[r2SCAN+rVV10] Fm-3m HfC(100) on I4_1/amd YSi2(103): work per unit area to separate the interface into two free surfaces = 1.96 J/m^2, closest atomic contact across the interface = 1.85 angstrom, work function of HfC minus that of YSi2 = -0.0535 eV
[r2SCAN+rVV10 with HSE06 band edges] P-3m1 MgI2(0001) covered by P6_3/mmc AuSn(10-11) (remark: this method failed a lab check: a barrier's change between two metals on one substrate): n-type Schottky barrier = 1.51 eV, p-type Schottky barrier = 2.63 eV
[r2SCAN+rVV10 with HSE06 band edges] Pm-3m Ca3PN(110)/F-43m CdTe(110) heterojunction: band offset VBM(Ca3PN) − VBM(CdTe) = 1.29 eV, band offset CBM(Ca3PN) − CBM(CdTe) = 1.62 eV
[r2SCAN+rVV10 with HSE06 band edges] Pna2_1 MgSiN2(100)/P6_3mc GaN(10-10) heterojunction: band offset VBM(MgSiN2) − VBM(GaN) = -0.726 eV, band offset CBM(MgSiN2) − CBM(GaN) = 1.66 eV